{"compound": "Ca4Ti4O11 (calcium titanium oxide)", "space_group": "Pm", "system": "neutral Ti vacancy (5-fold site), relative to the pure elements, supercell of 38 atoms", "method": "PET-OMat-S (machine-learned potential)", "formation energy [eV]": 3.29}
{"compound": "VCu5Al2 intermetallic", "space_group": "Pmmm", "system": "neutral Al-on-Cu antisite defect (next to 8 Cu), relative to the pure elements, supercell of 32 atoms", "method": "r2SCAN", "formation energy [eV]": -0.22}
{"compound": "MoSe7TeW3", "space_group": "Pm", "system": "neutral Te-on-Se antisite defect (site 4 of 7), relative to the pure elements, supercell of 24 atoms", "method": "SevenNet-l3i5 (machine-learned potential)", "remark": "doubtful: it includes the strain energy of another functional's geometry", "formation energy [eV]": 0.89}
{"compound": "CsSn2Br5", "space_group": "Fmmm", "system": "neutral Sn vacancy, 32-atom cell, from the pure elements", "method": "r2SCAN+D3(BJ)-ATM", "remark": "doubtful: it includes the strain energy of another functional's geometry", "formation energy [eV]": 2.07}
{"compound": "TaPd9Zn2", "space_group": "P4/mmm", "system": "neutral Pd vacancy (site 1 of 4), 48-atom cell, from the pure elements", "method": "PBEsol", "formation energy [eV]": 2.05}
{"compound": "Pt4Cu3Al3 intermetallic", "space_group": "P1", "system": "neutral Cu vacancy (next to 2 Al, 4 Cu and 5 Pt), relative to the pure elements, supercell of 30 atoms", "method": "PET-MAD-S 1.6 (machine-learned potential)", "formation energy [eV]": 1.12}
{"compound": "PSc6Se2Te3", "space_group": "C2/m", "system": "neutral Te-on-Se antisite defect, relative to the pure elements, supercell of 36 atoms", "method": "HSE06", "remark": "doubtful: it includes the strain energy of another functional's geometry", "formation energy [eV]": 1.07}
{"compound": "ZrNiSi (zirconium nickel silicide)", "space_group": "Pnma", "system": "neutral Zr-on-Ni antisite defect, relative to the pure elements, supercell of 24 atoms", "method": "r2SCAN", "formation energy [eV]": 2.66}
{"compound": "In2GaAl4P7", "space_group": "Imm2", "system": "neutral Al-on-In antisite, 28-atom cell, from the pure elements", "method": "rSCAN", "remark": "doubtful: it includes the strain energy of another functional's geometry", "formation energy [eV]": -0.81}
{"compound": "Sr2AgCu3Sb4 (strontium silver copper antimonide)", "space_group": "P-4m2", "system": "neutral Sr vacancy, relative to the pure elements, supercell of 40 atoms", "method": "r2SCAN", "formation energy [eV]": 3.60}
{"compound": "Heusler NbNi2Sn", "system": "neutral Sn-on-Nb antisite defect, relative to the pure elements, supercell of 32 atoms", "method": "r2SCAN+rVV10", "formation energy [eV]": 1.20}
{"compound": "NbPtCu intermetallic", "space_group": "P-6m2", "system": "neutral Cu vacancy, relative to the pure elements, supercell of 36 atoms", "method": "PBEsol", "remark": "doubtful", "formation energy [eV]": 1.46}